Computed values

r²SCAN run on LiZnTi4O8 (F-43m), (111) surface finished: surface energy = 1.12 J/m2
r²SCANh run on half-Heusler ScAuSn finished: formation energy = -0.88 eV/atom
r²SCAN run on SrBe3O4 (P6_322), (10-10) surface finished: surface energy = 1.35 J/m2
r²SCAN run on NiCu6Zn8 (Pm-3m), (1 1 0) surface, slab: large finished: adsorption energy of H by r2SCAN = -0.34 eV, adsorption energy of S by r2SCAN = -1.67 eV, adsorption energy of H less that of S by r2SCAN = 1.33 eV